With r2SCAN with spin–orbit coupling, we obtain for K2TiTeO6 (#146) a spin splitting of the valence band of 3 meV and a CB spin splitting of 0.00 meV.
With r2SCAN with spin–orbit coupling, we obtain for Ba2CaIn2O6 (#139) a spin splitting of the valence band of 0.00 meV, a valence-band spin-splitting constant of 0.00 eV Å, a CB spin splitting of 0.00 meV and a conduction band spin splitting parameter α_c of 0.00 eV Å.
Calculations on FeAs4 (#15) with r2SCAN with spin–orbit coupling yield a spin splitting of the valence band of 0.00 meV, a valence-band spin-splitting constant of 0.00 eV Å, a CB spin splitting of 0.00 meV and a conduction band spin splitting parameter α_c of 0.00 eV Å.
Calculations on Na4Au2AsP (#38) with r2SCAN with spin–orbit coupling yield a spin splitting of the valence band of 0.00 meV, a CB spin splitting of 0.00 meV and a conduction band spin splitting parameter α_c of 0.32 eV Å.
With r2SCAN with spin–orbit coupling, we obtain for Ra2P2S6 (#14) a spin splitting of the valence band of 0.00 meV, a valence-band spin-splitting constant of 0.00 eV Å, a CB spin splitting of 0.00 meV and a conduction band spin splitting parameter α_c of 0.00 eV Å.
Calculations on RbHg2I (#63) with r2SCAN with spin–orbit coupling yield a spin splitting of the valence band of 0.00 meV, a valence-band spin-splitting constant of 0.00 eV Å, a CB spin splitting of 0.00 meV and a conduction band spin splitting parameter α_c of 0.00 eV Å.
Calculations on H2SeBr6 (#15) with r2SCAN with spin–orbit coupling yield a spin splitting of the valence band of 0.00 meV, a valence-band spin-splitting constant of 0.00 eV Å, a CB spin splitting of 0.00 meV and a conduction band spin splitting parameter α_c of 0.00 eV Å.
With r2SCAN with spin–orbit coupling, we obtain for C17H18N2O2 (#2) a spin splitting of the valence band of 0.00 meV, a valence-band spin-splitting constant of 0.00 eV Å, a CB spin splitting of 0.00 meV and a conduction band spin splitting parameter α_c of 0.00 eV Å.
With r2SCAN with spin–orbit coupling, we obtain for Cs2Cd(SeO3)2 (#166) a spin splitting of the valence band of 0.00 meV, a valence-band spin-splitting constant of 0.00 eV Å, a CB spin splitting of 0.00 meV and a conduction band spin splitting parameter α_c of 0.00 eV Å.
With r2SCAN with spin–orbit coupling, we obtain for K2Zn(SeO4)2·6H2O (P21/c) a spin splitting of the valence band of 0.00 meV, a valence-band spin-splitting constant of 0.00 eV Å, a CB spin splitting of 0.00 meV and a conduction band spin splitting parameter α_c of 0.00 eV Å.
With r2SCAN with spin–orbit coupling, we obtain for CsYTe2 (R-3m) a spin splitting of the valence band of 0.00 meV, a valence-band spin-splitting constant of 0.00 eV Å, a CB spin splitting of 0.00 meV and a conduction band spin splitting parameter α_c of 0.00 eV Å.
With r2SCAN with spin–orbit coupling, we obtain for Rb2LiLa(BO3)2 (#14) a spin splitting of the valence band of 0.00 meV, a valence-band spin-splitting constant of 0.00 eV Å, a CB spin splitting of 0.00 meV and a conduction band spin splitting parameter α_c of 0.00 eV Å.
With r2SCAN with spin–orbit coupling, we obtain for Ca4P6O19 (P-1) a spin splitting of the valence band of 0.00 meV, a valence-band spin-splitting constant of 0.00 eV Å, a CB spin splitting of 0.00 meV and a conduction band spin splitting parameter α_c of 0.00 eV Å.
Calculations on K2NaOI (#123) with r2SCAN with spin–orbit coupling yield a spin splitting of the valence band of 0.00 meV, a valence-band spin-splitting constant of 0.00 eV Å, a CB spin splitting of 0.00 meV and a conduction band spin splitting parameter α_c of 0.00 eV Å.
With r2SCAN with spin–orbit coupling, we obtain for CsK2Ca2Cl7 (#139) a spin splitting of the valence band of 0.00 meV, a valence-band spin-splitting constant of 0.00 eV Å, a CB spin splitting of 0.00 meV and a conduction band spin splitting parameter α_c of 0.00 eV Å.
Calculations on Na2SrP4O12 (#125) with r2SCAN with spin–orbit coupling yield a spin splitting of the valence band of 0.00 meV, a valence-band spin-splitting constant of 0.00 eV Å, a CB spin splitting of 0.00 meV and a conduction band spin splitting parameter α_c of 0.00 eV Å.
With r2SCAN with spin–orbit coupling, we obtain for SrGaF5 (#15) a spin splitting of the valence band of 0.00 meV, a valence-band spin-splitting constant of 0.00 eV Å, a CB spin splitting of 0.00 meV and a conduction band spin splitting parameter α_c of 0.00 eV Å.
With r2SCAN with spin–orbit coupling, we obtain for ordered FrI0.25Br0.75 (#65) a spin splitting of the valence band of 0.00 meV, a valence-band spin-splitting constant of 0.00 eV Å, a CB spin splitting of 0.00 meV and a conduction band spin splitting parameter α_c of 0.00 eV Å.
Calculations on Ag4P3Se4 (P-1) with r2SCAN with spin–orbit coupling yield a spin splitting of the valence band of 0.00 meV, a valence-band spin-splitting constant of 0.00 eV Å, a CB spin splitting of 0.00 meV and a conduction band spin splitting parameter α_c of 0.00 eV Å.
Calculations on SrInPaO5 (#15) with r2SCAN with spin–orbit coupling yield a spin splitting of the valence band of 0.00 meV, a valence-band spin-splitting constant of 0.00 eV Å, a CB spin splitting of 0.00 meV and a conduction band spin splitting parameter α_c of 0.00 eV Å.
With r2SCAN with spin–orbit coupling, we obtain for BaBeP2O7 (P-1) a spin splitting of the valence band of 0.00 meV, a valence-band spin-splitting constant of 0.00 eV Å, a CB spin splitting of 0.00 meV and a conduction band spin splitting parameter α_c of 0.00 eV Å.
With r2SCAN with spin–orbit coupling, we obtain for C11H12N2O2 (#2) a spin splitting of the valence band of 0.00 meV, a valence-band spin-splitting constant of 0.00 eV Å, a CB spin splitting of 0.00 meV and a conduction band spin splitting parameter α_c of 0.00 eV Å.
With r2SCAN with spin–orbit coupling, we obtain for RbSeS4 (P-1) a spin splitting of the valence band of 0.00 meV, a valence-band spin-splitting constant of 0.00 eV Å, a CB spin splitting of 0.00 meV and a conduction band spin splitting parameter α_c of 0.00 eV Å.
Calculations on Ba2Zn(BO3)2 (#12) with r2SCAN with spin–orbit coupling yield a spin splitting of the valence band of 0.00 meV, a valence-band spin-splitting constant of 0.00 eV Å, a CB spin splitting of 0.00 meV and a conduction band spin splitting parameter α_c of 0.00 eV Å.